## HfO₂ (No. 29), Ta_Hf–Sc_Hf complex
PBE0 results
remark: some electrons of Sc_Hf–Ta_Hf(-4) may be the host's own; some electrons of Ta_Hf(-3) may be the host's own
complex binding energy for (Sc_Hf–Ta_Hf)⁴⁻ formed from Sc_Hf¹⁻ + Ta_Hf³⁻ (energy cost of separating the pair): -0.31 eV